elementary step CH$_{3}$CH(CH$_{3}$)OH* → CH$_{3}$C(CH$_{3}$)OH* + H* over Mo(110) in the presence of 1.7 adsorbed PhEt molecules per nm², 1.75 nm² cell, PhEt: ethylbenzene | harmonic transition-state theory on rev-vdW-DF2 (remark: this method missed its lab check on clean surfaces' barriers; the search may have missed a lower arrangement of the layer; any barrier to entering the layer is left out; may be too fast, as any rise to the separated fragments isn't counted) | log10(s$_{r}$) at 300 °C, with s$_{r}$ the reactive sticking coefficient without blocking by the layer -4.4